Crystal & Space group & Theory & Result \\
\hline
thallium zirconium oxide Tl4ZrO4 & #84 & DFT-HSE06 & theoretical band gap 2.1 eV \\
ordered FrI0.5Br2.5 & #11 & r²SCAN+rVV10 & energy of formation -1.1 eV per atom \\